* PaSbH2 (#166): r2SCAN CBM effective mass 1.80 m0
* K3ScTe3 (#12): r²SCAN+rVV10 CBM effective mass 3.20 m0
* strontium stannate (#167): r2SCAN CBM effective mass 0.35 m0
* RbSnBrF2 (#11): r²SCAN+rVV10 CBM effective mass 1.30 m0
* ZnAlF5 (C2/c): r2SCAN CBM effective mass 0.57 m0
* C6H6CdN8O4 (#15): r²SCAN+rVV10 CBM effective mass 21.00 m0
* Fr2CuF6 (I4/mmm): r2SCAN CBM effective mass 14.00 m0
* CsRb2K3Cl6 (#12): r²SCAN+rVV10 CBM effective mass 0.44 m0
* tetragonal lutetium pyrogermanate: r2SCAN CBM effective mass 0.42 m0
* Pd3P2Se6S2 (#164): r²SCAN+rVV10 CBM effective mass 0.47 m0
* ScNbIr2Sb2 (#31): r2SCAN CBM effective mass 0.65 m0
* Ba9Nb2O(CN2)N8 (#2): r2SCAN CBM effective mass 1.80 m0
* C4H14Al2N2O10P2 (P21/c): r²SCAN+rVV10 CBM effective mass 0.74 m0
* BaNi2(PO4)2 (#148): r²SCAN+U CBM effective mass 49.00 m0
* HfSnCl6 (P-31c): r²SCAN+rVV10 CBM effective mass 10.00 m0
* RbLi2NbS4 (#121): r²SCAN+rVV10 CBM effective mass 1.70 m0
* Rb2Pt3Te4 (Fmmm): r²SCAN+rVV10 CBM effective mass 0.50 m0
* BiGa2AlO6 (#15): r2SCAN CBM effective mass 1.20 m0
* C40H24N2Ni2O10 (#2): r²SCAN+rVV10 CBM effective mass 28.00 m0
* C11H10O4 (#2): r²SCAN+rVV10 CBM effective mass 20.00 m0
* Rb2NpSbTe4 (P2/m): r²SCAN+rVV10 CBM effective mass 0.27 m0
* LaTa(PO4)2(SO4) (#9): r2SCAN CBM effective mass 5.50 m0
* C8H12Cl4N4S2Zn (#2): r²SCAN+rVV10 CBM effective mass 2.30 m0
* Ba3MgUS6 (#167): r²SCAN+rVV10 CBM effective mass 11.00 m0
* La3InS6 (P21212): r2SCAN CBM effective mass 0.68 m0
* Li3MnO2F2 (#65): r²SCAN+U CBM effective mass 2.70 m0
* YBr2F (#71): r²SCAN+rVV10 CBM effective mass 0.77 m0
* C12H20N10O6Zn (P-1): r²SCAN+rVV10 CBM effective mass 18.00 m0
* CrTiBr6 (#15): r²SCAN+U+rVV10 CBM effective mass 5.40 m0
* chromium pentafluoride (#15): r²SCAN+U+rVV10 CBM effective mass 6.20 m0
* FeGeSbO6 (#163): r²SCAN+U CBM effective mass 7.60 m0
* RbNbCl6 (#15): r²SCAN+rVV10 CBM effective mass 3.80 m0